formula & space group & theory & calculated Eg [eV] \\
\hline
BaNa₂Mg & Fm3̄m & HSE06 & 0.00 \\